Calculated properties

formula	system	method	remark	shift of the metal/oxide barrier for electrons (positive toward higher effective work function) [eV]
Mo on Al's site in a stack of amorphous Al2O3 between Mo(110) electrodes	interface 1, 2.3 Å from the electrode's outer plane, site bound to 4 O, 8.9×10¹³ /cm²	hybrid DFT (HSE06)	one site in one model; the defect moves or rebonds away from this site; includes another atom's leaving its site; includes a wider rearrangement of the stack; only its sign was checked against measurements	-0.12
oxygen vacancy in TiN(001)/m-ZrO₂(010)/TiN(001) stack with 5.5 extra O atoms per nm²	interface 1, m-ZrO₂ side, 4.4 Å from the electrode's surface plane, site bonded to 4 Zr, 9.2×10¹³ /cm²	hybrid DFT (HSE06)	one site in one model; only metastable here; only its sign was checked against measurements	-0.01
W vacancy in a stack of monoclinic HfO2(010) between W(110) electrodes with 5.6 more O per nm²	outermost electrode layer at interface 1, site coordinated by 1 O + 10 W, 9.4×10¹³ cm⁻²	DFT (r2SCAN)	one site in one model; only its sign was checked against measurements	-0.09
oxygen vacancy in a TaN(001)/a-HfO₂/TaN(001) electrode stack	amorphous HfO₂ region, 3.7 Å away from the last atomic plane of the electrode at interface 2, bonded to 3×Hf, 8.0×10¹³ cm⁻²	hybrid DFT (HSE06)	one site in one model; only its sign was checked against measurements	-0.01
N-for-O substitution in a monoclinic HfO₂(010) stack with TiN(001) electrodes on both sides and 7.5 extra O per nm²	1.5 angstrom from the electrode's outer atomic plane at interface no. 1, bonding partners 1 Hf and 1 Ti, 9.4×10¹³ per square centimetre	DFT (r2SCAN)	one site in one model; includes a wider rearrangement of the stack; only its sign was checked against measurements	0.05
Cl on O's site in a stack of amorphous HfO2 and amorphous SiO2 between TiN(001) electrodes with 1.7 more O per nm²	2.4 Å from the electrode's outermost atomic layer at interface 1 with the amorphous HfO₂, bonded to 2 Hf plus 1 Ti, 8.6×10¹³ cm⁻²	DFT (PBEsol)	one site in one model; includes a wider rearrangement of the stack; only its sign was checked against measurements	-0.26
C occupying one O site in a stack of orthorhombic-phase Hf₀.₅Zr₀.₅O₂ between (111)-oriented TiN electrodes	1.4 angstrom from the electrode's outer atomic plane at interface no. 1, bonding partners 3 Ti and 1 Zr, 6.3×10¹³ per square centimetre	DFT (PBEsol)	one site in one model; the defect moves or rebonds away from this site; the oxide holds a little charge at the Fermi level; only its sign was checked against measurements	-0.01
Cl_i in an amorphous-SiO₂ stack bounded by Mo(110) electrodes, with 1.8 more O atoms per nm²	interface 1, 1.9 Å from the electrode's surface plane, 8.9×10¹³ /cm²	DFT (r2SCAN)	one site in one model; only its sign was checked against measurements	0.03
F interstitial in an Ru(0001)/amorphous HfO₂/Ru(0001) stack	in the electrode, 2.7 Å from interface 1, 10.5×10¹³ cm⁻²	hybrid DFT (HSE06)	one site in one model; run without spin; only its sign was checked against measurements	0.05
substitutional F at the O site in an amorphous Al₂O₃ stack between TaN(001) electrodes with 4.8 extra O/nm²	2.1 angstrom from the electrode's outer atomic plane at interface no. 1, bonding partners 2 Al and 1 Ta, 8.0×10¹³ per square centimetre	DFT (PBEsol)	one site in one model; only its sign was checked against measurements	-0.14
substitutional silicon defect (Si_Hf) in a junction of orthorhombic Hf₀.₅Zr₀.₅O₂ between two W(001) slabs	interface 1, 1.0 Å from the electrode's outer plane, site bound to 6 O, 7.5×10¹³ /cm²	DFT (PBEsol)	one site in one model; the defect moves or rebonds away from this site; includes a wider rearrangement of the stack; the oxide holds a little charge at the Fermi level; only its sign was checked against measurements	0.12